[DFT-r2SCAN] hexagonal vanadium disilicide in No. 180, S trapped at a vacancy of V (remark: not checked against measurements): log10 of the vacancy-to-host-atom ratio at which half of the sulfur is trapped at 100 °C = -49.6, log10 of the vacancy-to-host-atom ratio at which half of the sulfur is trapped at 400 °C = -28.1, log10 of the vacancy-to-host-atom ratio at which half of the sulfur is trapped at 800 °C = -18.1
[PBEsol on rescaled RPBE geometries] Co in P63/mmc, S trapped at a vacancy, ferromagnetic (remark: not checked against measurements): log10 of the vacancy-to-host-atom ratio at which half of the sulfur is trapped at 100 °C = -58.5, log10 of the vacancy-to-host-atom ratio at which half of the sulfur is trapped at 400 °C = -33.0, log10 of the vacancy-to-host-atom ratio at which half of the sulfur is trapped at 800 °C = -21.2